Q: What does HSE12s give for In(Au) in Sr5Au2Ag in Fmmm, no. 69 (substitution level 1/8)?
A: The density of states within about 0.4 eV of the Fermi energy is 0.631 states/eV per atom.

Q: What does MS-PBEl give for a substitutional vanadium impurity at the tantalum site in Ti3TaC2N2 in R-3m, no. 166 (substitution level 1/4)?
A: The density of states within about 0.4 eV of the Fermi energy is 0.372 states/eV per atom.

Task: estimate the r2SCAN result for Ga(Al) (next to 6 Al, 3 Co, 4 Ir and 1 Rh) in Ir2RhCoAl4 in R-3m, no. 166 (substitution level 1/16).
Answer: density of states within about 0.4 eV of the Fermi energy 0.358 states/eV per atom

Q: What does OFR2 give for Sc5SiS5 in C2/m?
A: The density of states within about 0.4 eV of the Fermi energy is 0.224 states/eV per atom.

Q: What does r²SCAN+SOC give for neutral Ca(i) in Ca2Pt4GaSn3 in P-4m2, no. 115 (calculated in a cell of 30 atoms)?
A: The density of states within about 0.4 eV of the Fermi energy is 0.396 states/eV per atom.

Task: estimate the HSE06 result for HfZrCTe in P63mc, no. 186.
Answer: density of states within about 0.4 eV of the Fermi energy 0.217 states/eV per atom

Task: estimate the SG4 result for La(Sc) in B1 ScSe (substitution level 1/16).
Answer: density of states within about 0.4 eV of the Fermi energy 0.615 states/eV per atom

Q: What does PBEsol give for S(O) in Cu6InO8 in I4/mmm, no. 139 (substitution level 1/16)?
A: The density of states within about 0.4 eV of the Fermi energy is 0.447 states/eV per atom.

Task: estimate the HSE06 result for Y2Fe3RuAs2P2 in C2.
Answer: density of states within about 0.4 eV of the Fermi energy 0.261 states/eV per atom and ΔE_mix vs. I4mm YRu2AsP and I4mm YFe2AsP 13.22 meV per atom

Q: What does MN12-L give for Bi(As) in Cu3AsS4 in P-43m, no. 215 (substitution level 1/4)?
A: The density of states within about 0.4 eV of the Fermi energy is 0.410 states/eV per atom.

Q: What does r²SCAN+SOC give for Au(Mg) in MgScZnIn in F-43m, no. 216 (substitution level 1/8)?
A: The density of states within about 0.4 eV of the Fermi energy is 0.347 states/eV per atom.

Q: What does r2SCAN give for neutral V(Al) (14-fold site) in Ru5CoAl6 in P4/mmm, no. 123 (calculated in a cell of 24 atoms)?
A: The density of states within about 0.4 eV of the Fermi energy is 0.887 states/eV per atom.

Task: estimate the HSE06 result for a neutral Pd-on-Zn antisite (4-fold site) in Sr2Pd2Zn3 in C2/m (28-atom cell).
Answer: density of states within about 0.4 eV of the Fermi energy 0.365 states/eV per atom

Q: What does r2SCAN give for Mn(Ni) in PdNiGe in P4/nmm, no. 129 (substitution level 1/8)?
A: The density of states within about 0.4 eV of the Fermi energy is 0.313 states/eV per atom, the DOS spin polarization near EF is -33.36 %, the total spin magnetic moment of the cell is 2.796 μB and the max. atomic spin moment ms is 3.216 μB.

Task: estimate the PBEsol result for neutral Zn(Te) in Y6ZnTe2 in P-62m, no. 189 (calculated in a cell of 27 atoms).
Answer: density of states within about 0.4 eV of the Fermi energy 1.289 states/eV per atom

Task: estimate the r2SCAN result for Ru(Rh) in PdRh2Se4 in Fd-3m, no. 227 (dopant: Ru, 12.5%).
Answer: density of states within about 0.4 eV of the Fermi energy 0.550 states/eV per atom

Q: What does r²SCAN+SOC give for neutral Mg(Ag) (next to 6 Ag and 6 Ga) in MgAg5Ga6 in C2/m, no. 12 (calculated in a cell of 36 atoms)?
A: The density of states within about 0.4 eV of the Fermi energy is 0.321 states/eV per atom.

Q: What does vdW-DF2 give for N(S) (site 2 of 7) in ordered HfNbS3.5Te0.5 in Cm, no. 8 (substitution level 1/14)?
A: The density of states within about 0.4 eV of the Fermi energy is 0.420 states/eV per atom.

Task: estimate the r2SCAN result for BaAg2Ge2 in Fmmm, no. 69.
Answer: density of states within about 0.4 eV of the Fermi energy 0.365 states/eV per atom, Hill shear modulus 35.18 GPa, Young's modulus E in the Hill approximation 89.21 GPa, VRH Poisson's ratio 0.268, longitudinal acoustic velocity (polycrystalline average) 3.925 km/s and vt (polycrystal) 2.211 km/s

Q: What does OFR2 give for W(Nb) in δ′-NbN (substitution level 1/18)?
A: The density of states within about 0.4 eV of the Fermi energy is 0.175 states/eV per atom.

Task: estimate the r2SCAN result for a neutral In vacancy in Mg3La3AuIn2 in P31m (27-atom cell).
Answer: density of states within about 0.4 eV of the Fermi energy 0.767 states/eV per atom

Q: What does r²SCAN+SOC give for neutral V(Zr) (site 1 of 3) in ordered Hf0.25Zr0.75Sb0.5P0.5 in P3m1, no. 156 (calculated in a cell of 32 atoms)?
A: The density of states within about 0.4 eV of the Fermi energy is 0.426 states/eV per atom.

Q: What does PBEsol give for Pt(Co) in Ti3IrCo2 in P4/mmm, no. 123 (substitution level 1/8) (remark: doubtful)?
A: The density of states within about 0.4 eV of the Fermi energy is 1.019 states/eV per atom, the DOS spin polarization near EF is 2.15 %, the total spin magnetic moment of the cell is 0.748 μB and the max. atomic spin moment ms is 0.826 μB.

Task: estimate the optPBE-vdW result for Ti3Pd5 in P4/mmm, no. 123.
Answer: density of states within about 0.4 eV of the Fermi energy 0.807 states/eV per atom